Computed values

r2SCAN with HSE06 band edges predicts that Zr at the Y position in T-TaYO4 (#88) (in the growth environment that most promotes this defect) has a ΔEf(q = +1) with the Fermi energy at the VBM of -3.85 eV, a ΔEf(q = 0) with the Fermi energy at the VBM of 1.35 eV, a ΔEf(q = -2) with the Fermi energy at the VBM of 12.37 eV and a ΔEf(q = -3) with the Fermi energy at the VBM of 17.40 eV.
r2SCAN predicts that a (100)-oriented surface of Zn4OS3 (#215) (terminated by a half-occupied layer of Zn, with 2 S beneath, from the bulk band edges) has a valence band maximum below the vacuum level of 5.75 eV.
r2SCAN with HSE06 band edges predicts that Y at the Ca position in CaF2 (#225) (remark: further charges may be stable) has a number of unpaired electrons in the +1 charge state of 0.00 and a number of unpaired electrons in the 0 charge state of 1.
r2SCAN predicts that a (20-1)-oriented surface of AuNd2P2O (#12) (Nd-terminated, with P beneath) has a work function φ of 4.39 eV.
r2SCAN with HSE06 band edges gives Mg at the In position in GaInBa2O5 (#74) (remark: further charges may be stable) a number of unpaired electrons in the 0 charge state of 1 and a number of unpaired electrons in the -1 charge state of 0.00.
HSE06 predicts that N at the O position paired with Ga at the Sn position in alpha-SnO (#129) (remark: shallow levels aren't counted) has a highest stable q of 0 e and a q_min (most negative stable charge) of -2 e.
r2SCAN+rVV10 with HSE06 band edges predicts that vanadium at the La position in La2GeI2 (#166) (in the growth environment that most promotes this defect) (remark: further charges may be stable) has a ΔEf(q = +2) with the Fermi energy at the VBM of 1.80 eV, a ΔEf(q = +1) with the Fermi energy at the VBM of 2.00 eV, a ΔEf(q = 0) with the Fermi energy at the VBM of 2.35 eV and a ΔEf(q = -1) with the Fermi energy at the VBM of 2.80 eV.
r2SCAN+rVV10 predicts that a (10-12)-oriented surface of AgYTe2 (#156) (Te-terminated, with Y beneath, from the bulk band edges) has a conduction band minimum below the vacuum level of 3.83 eV.
r2SCAN gives the (001) surface of EuAl2Ge (Pnma) (ending in Al over EuGe) a work function φ of 3.84 eV.
r2SCAN gives the O vacancy paired with F at the O position in C-type Sc2O3 a metastable (2-/3-) thermodynamic transition level above the valence band edge of 4.74 eV.
r2SCAN with HSE06 band edges predicts that Mo on V's site in RbCu2VS4 (Ama2) (remark: further charges may be stable) has an E_ZPL (hole capture, initial charge 0) of 1.28 eV, a structural relaxation energy after a defect of charge 0 captures a hole of 0.24 eV, an average phonon energy for hole capture in charge state 0 of 40 meV, a lower bound on the Huang–Rhys factor S for hole capture in charge state 0 of 6.0, a classical hole capture barrier (q = 0) of 1.16 eV and a peak photon energy emitted if hole capture by the 0 charge state is radiative of 1.05 eV.
r2SCAN gives a (110)-oriented surface of FeBiO4 (#109) (terminated by 2 O, with BiFe beneath) an atom-projected moment m of the Fe atoms closest to the surface of 2.74 μ_B.
HSE06 gives a (110)-oriented surface of NbLa3O7 (#63) (terminated by a half-occupied layer of O, with 3 O beneath, from the bulk band edges) a valence band maximum below the vacuum level of 6.93 eV.
DD-RSH-CAM gives a N interstitial in Si2CN4 (#41) a ZPL position for electron capture by a center of charge 0 of 4.11 eV, a dFC (electron capture, initial charge state 0) of 1.34 eV, an average phonon energy ⟨ħω⟩ for electron trapping at a defect of charge 0 of 133 meV, a classical electron capture barrier for charge state 0 of 1.43 eV, an emission peak energy for radiative electron capture in charge state 0 of 2.77 eV and an emission linewidth at 300 K for electron capture by the 0 charge state of 1.00 eV.
r2SCAN+rVV10 with HSE06 band edges gives N at the Se position in InLiSe2 (#33) (Wyckoff position 4a (0.08, 0.63, 0.38)) an emission linewidth at 300 K for electron capture by the 0 charge state of 0.41 eV.
r2SCAN gives a (011)-oriented surface of RuTiGe (#46) (terminated by 2 Ru, with 2 Ge and Ti beneath and, on the other side, Ge-terminated, with Ti2Ru2 beneath) a surface energy averaged over both terminations of 2.36 J m-2 and an azimuthally averaged mean surface stress (tensile > 0) of 3.1 N/m.
RPA+ on HSE06's orbitals predicts that N migration by the vacancy mechanism in SiC (3C, on C's site, paired with a vacancy of C, charge +2, unpaired electrons: 1) (remark: HSE06's own value at that k-point differs by 0.34 eV from that with the cell's usual sampling, so the defect's levels disperse or its state differs; The program warned of lost_moment; this method missed its lab check) has a migration barrier in all three dimensions of 4.44 eV.
r2SCAN gives SnAu3P7 (#11) a distance to the convex hull of 0.0 meV atom⁻¹, an E_coh of 3.52 eV atom⁻¹, a density of 7.19 g cm⁻³ and a DFT+SOC formation energy of -0.149 eV atom⁻¹.
r2SCAN predicts that a (10-11)-oriented surface of chi-Co3W (WCo-terminated, with 2 Co beneath) has a shift of the outer W atoms toward the vacuum, relative to the slab midplane of -0.28 Å and a shift of the outer Co atoms toward the vacuum, relative to the slab midplane of -0.10 Å.
r2SCAN gives Fe in dilute solid solution in CuZr3O (#63) (remark: it replaces Cu; with a chemical potential of -0.34 eV for the replaced atom) an E_sol relative to the pure solute element of -0.10 eV.
HSE06 predicts that N on O's site in α-MoO3 (Pnma) (site 4c at 0.23 0.25 0.03) (remark: further charges may be stable) has a (3+/1+) thermodynamic transition level above the valence band edge of 1.82 eV, a (3+/1+) thermodynamic transition level below the conduction band edge of 1.73 eV, a (1+/1-) thermodynamic transition level above the valence band edge of 2.21 eV and a (1+/1-) thermodynamic transition level below the conduction band edge of 1.33 eV.
r2SCAN gives a (10-2)-oriented surface of TiHf3O8 (#2) (terminated by 5 O, with Hf2O beneath, from the bulk band edges) a conduction band minimum below the vacuum level of 3.16 eV.
r2SCAN gives a (001)-oriented surface of CuSr2O3 (#71) (O-terminated, with Sr beneath, from the bulk band edges) a valence band maximum below the vacuum level of 2.63 eV.
r2SCAN predicts that a (110)-oriented surface of Zn4Ni (#87) (Zn-terminated, with Zn and Ni beneath) has a direction-averaged surface stress (tensile positive) of 0.1 N/m.